Calculated properties

We ran DFT (r2SCAN) on MnNiSi (P-62m, hexagonal) and found that its 450 nm reflectance is 49 %, its 550 nm reflectance is 47 %, its 633 nm reflectance is 48 % and its 650 nm reflectance is 49 %.
When Y2HfZrN4 (P2/m, monoclinic) is calculated with DFT (r2SCAN), the bulk modulus K is 220 GPa.
We ran DFT (r2SCAN) on Sc3PtAu2 (P4/mmm) and found that its modulus of rigidity is 41.2 GPa, its modulus of elasticity is 111 GPa, its Poisson ratio is 0.35, its theoretical density is 10.7 g/cm3, its bulk modulus is 127 GPa and its universal elastic anisotropy index is 0.45.
When RhGa2 (Pnma, orthorhombic) is calculated with DFT (r2SCAN), the interband contribution to ε_2 at 0.5 eV is 9.2, the interband contribution to ε_2 at 0.75 eV is 13, the interband contribution to ε_2 at 1 eV is 10, the interband contribution to ε_2 at 1.25 eV is 14, the interband contribution to ε_2 at 1.5 eV is 17 and the interband contribution to ε_2 at 2 eV is 19.